| Crystal | Space group | Method | Computed E_gap [eV] |
|---|---|---|---|
| cubic double perovskite Ba2ZnUO6 | - | DFT-r2SCAN | 1.95 |
| Ca2BiI | P6_3/mmc, #194 | DFT-HSE06 | 1.63 |
| Na2BaSrAs2 | P4/nmm | DFT-HSE06 | 1.04 |
| Hg2Zr3Te8 | R-3m, #166 | r²SCAN+rVV10 | 0.00 |